Computed values

Ti-Rh compound TiRh7 (space group Fm-3m, #225), neutral Va_{Ti}, simulation box of 32 atoms
functional: r²SCAN
density of states within about 0.4 eV of the Fermi level: 1.000 states/eV per atom

BaPdZn2 (space group Cmcm), Co substituting for Pd, 1 in 8
functional: HSE
density of states within about 0.4 eV of the Fermi level: 0.440 states/eV per atom

Pt-Ag-Ga compound Pt2AgGa (space group P4/mmm, #123), Ge_{Ga}, site fraction 1/8
functional: HSE
density of states within about 0.4 eV of the Fermi level: 0.206 states/eV per atom

Zr5Sb3Se (space group P63/mcm, #193)
functional: r²SCAN
density of states within about 0.4 eV of the Fermi level: 0.558 states/eV per atom

Fe-Pt-Ni compound Fe2Pt4Ni3 (space group C2/m, #12), neutral Va_{Ni} (next to 4 Fe and 8 Pt), simulation box of 36 atoms
functional: r²SCAN
density of states within about 0.4 eV of the Fermi level: 0.744 states/eV per atom
spin polarisation near the Fermi level: -57.41 %
net spin moment of the cell: 40.61 μB
largest spin moment on one atom: 3.419 μB

In6As5Sb (space group P-1), Ge substituting for As (site 2 of 3), 1 in 10
functional: r²SCAN
density of states within about 0.4 eV of the Fermi level: 0.471 states/eV per atom

Ca-Pd-Ag compound Ca3Pd2Ag (space group P4/mmm, #123), Mg_{Ag}, site fraction 1/4
functional: r2SCAN+SOC
density of states within about 0.4 eV of the Fermi level: 0.386 states/eV per atom

CoNb2Se6 (cobalt niobium selenide) (space group C2/m, #12)
functional: rev-vdW-DF2
density of states within about 0.4 eV of the Fermi level: 0.693 states/eV per atom